Simulation summary

crystal, symmetry, system, functional, remark, result
(N₂)_i in a-InGaZnO₄ (270 K/ps quench), -, "at a site beside a void where it rests at charge 0 as an N2 molecule, with N bonded to Zn at 2.41 Å, and N bonded to no metal, Fermi level at the conduction band minimum, against N2 gas", DD-PBE0, a learned potential made the glass; not checked against measurements; without dispersion; one site in one model; includes a lasting rearrangement of the glass, defect formation energy E^f[X^q] for q = 0 1.45 eV
"atomic fluorine adsorbed on the Si(100)-(2×1) surface with one NH₂ and one H per dimer, all NH₂ groups on the same side of the dimer row", -, coverage 0.85 per nm², r2SCAN+rVV10, a bond of the surface opens, "distortion energy of the surface on adsorption 2.80 eV; interaction energy (E_int) of the distorted fragments, adsorbate and surface -6.78 eV; dispersion component of the adsorption energy from the nonlocal correlation functional -0.08 eV; change in zero-point vibrational energy on adsorption 0.06 eV; highest harmonic vibrational frequency of the adsorbate 810 1/cm"
an isolated pair of neutral Cu and Hf atoms, -, "lowest electronic state found, the interaction energy over the bare nuclei's repulsion", scalar-relativistic r2SCAN, not checked against measurements, screening function χ at an internuclear separation of 0.8 Å 0.0107; screening function χ at an internuclear separation of 0.9 Å 0.00701
gaseous InFCl2, -, name: dichlorofluoroindium, binary-encounter-Bethe (BEB) theory on Hartree-Fock orbitals with an ωB97M-V threshold, not checked against measurements, total EI cross section (200 eV) 8.29 Å²; total EI cross section (500 eV) 5.15 Å²; total EI cross section (1000 eV) 3.20 Å²
MoO dissociation step (MoO(a) → Mo(a) + O(a)) on Mo(110) with an existing carbon adlayer of 7.1 atoms/nm², -, 1.12 nm² cell, RPBE//rev-vdW-DF2, "the layer has a lower arrangement that the search missed; the surface itself rearranges; the layer rearranges into a higher form than its reference, and a lower one may exist; the search may have missed a lower arrangement of the layer; may include a further rebuilding of the surface; only an estimate, as no saddle converged", difference in gas-referenced transition-state energy between the covered and clean surfaces (covered − clean) -1.04 eV
the gas-phase dissociative electron attachment e⁻ + MnBr(CO) → MnBr⁻ + CO, -, -, B2GP-PLYP-D3(BJ)//ωB97X-D3(BJ), not checked against measurements; spin-contaminated, "Eth (thermochemical, 0 K) -1.15 eV"
C, Fd-3m, "under a constant hydrostatic pressure of 8 GPa, in tension along [100], other stresses relaxed, stress and strain counted from the hydrostatic state", r²SCAN, -, relative change in volume ΔV/V0 under 1% tensile strain 0.8 %; relative change in volume ΔV/V0 under 2.5% tensile strain 2.0 %; relative change in volume ΔV/V0 under 5% tensile strain 4.1 %; relative change in volume ΔV/V0 under 7.5% tensile strain 6.4 %; relative change in volume ΔV/V0 under 10% tensile strain 8.6 %; relative change in volume ΔV/V0 under 12.5% tensile strain 11.1 %
pair of neutral As and Ru atoms in vacuum, -, "lowest electronic state found, spin-unrestricted", scalar-relativistic Hartree-Fock, unlike r2SCAN's, number of unpaired electrons (nα − nβ) at r = 1.8 Å 5; number of unpaired electrons (nα − nβ) at r = 2 Å 5